## cleavage of the Ru(CO)₃–PH₃ bond in gas-phase Ru(CO)₃(PH₃)
r2SCAN-D4//ωB97X-D3(BJ) results
remark: not checked against measurements
0 K bond dissociation energy: 1.60 eV

## gas-phase dissociation Si2⁻ → Si⁻ + Si, parent molecule: disilicon
ωB97M-V//ωB97X-D3(BJ) results
remark: not checked against measurements
dissociation energy (T = 0 K): 3.94 eV

## interstitial O in amorphous InGaZnO4 of low density (5.53 g/cm³), charge 0, as a peroxide ion, with O bonded to In at 2.29 Å, In at 2.29 Å, and O bonded to In at 2.12 Å, In at 2.22 Å, In at 2.31 Å
DFT (r2SCAN) results
remark: a learned potential made the glass
length of the O-O bond: 1.529 Å
highest harmonic frequency from a partial Hessian of the defect atoms only: 812 cm-1
mean Bader charge on those oxygen atoms: -0.72 e

## cyclo[CH(SiH3)CHCHCHCH] adsorbed on Si-terminated TaSi2(10-12)
optB88-vdW//rev-vdW-DF2 results
remark: the same calculation in rev-vdW-DF2 missed its lab check; an adsorbed state has a lower form, perhaps behind a barrier; some starts fell apart, so it may be short-lived
adsorbate binding energy (negative = attractive): -1.11 eV
formation energy taking SiH₄(g), CH₄(g) and H₂(g) as reference states: 4.86 eV